the reaction N2H4* → 2 NH2* on Mo(110) precovered with 10.7 O per nm² (1.12 nm² cell) was studied in RPBE//rev-vdW-DF2 (remark: the layer has a lower arrangement that the search missed; any barrier to entering the layer is left out), where its E_a,app (from the gas-phase reactant) equals -0.05 eV.

the decomposition of surface-bound IrH(CO)₄ to surface-bound Ir(CO)₄ and hydrogen adatom on Ir(111) was studied in rev-vdW-DF2 (remark: this method missed its lab check; it probably has a faster way to split; only an estimate, as no saddle converged; a reactant or product has no intact minimum), where its E_a,app (from the gas-phase reactant) equals -3.21 eV.

Within r2SCAN+rVV10//rev-vdW-DF2, the dissociation of adsorbed CH₃CH(CH₃)OH into adsorbed CH₃C(CH₃)OH and H on Ru(0001) at an EtCp precoverage of 1.9 nm⁻² (supercell area of 1.59 nm²) (remark: the same calculation in rev-vdW-DF2 missed its lab check on clean surfaces' barriers; any barrier to entering the layer is left out) is found to have an E_a,app (from the gas-phase reactant) of 0.11 eV.

Within RPBE//rev-vdW-DF2, the reaction Rh(acac)(cod)* → Rh(cyclo[CH2CH2CHCHCH2CHCHCH])(acac)* + H* on Rh(111) precovered with 3.8 NH per nm² (1.57 nm² cell, acac: acetylacetonate, cod: 1,5-cyclooctadiene) (remark: any barrier to entering the layer is left out) is found to have an E_a,app (from the gas-phase reactant) of 2.73 eV.